Computed values

1. 4H-ZnS in P6_3mc, started as P63mc: DFT-PBE energy relative to the R3m (form 1) structure 0.36 meV/atom